With r2SCAN ΔSCF on r2SCAN+rVV10 geometries, we obtain for a C atom (in C2H5; bonded to 3 H and C) of reacted GaEt3 (split into C4H10Ga (on Co) and C2H5 (on Co)) on clean (0001) surface of cobalt (coverage 1.19 × 10¹⁴ cm⁻²) (remark: not checked against measurements; other products may be lower) a core-level C 1s binding-energy shift (relative to C bonded to 3 H and C in gaseous GaEt3, after adding the adsorbate-free surface's work function) of -0.88 eV, an initial-state part of the C 1s shift (relative to C bonded to 3 H and C in gaseous GaEt3, after adding the adsorbate-free surface's work function) of 1.46 eV and a final-state (screening) part of the C 1s shift (relative to C bonded to 3 H and C in gaseous GaEt3, after adding the adsorbate-free surface's work function) of -2.34 eV.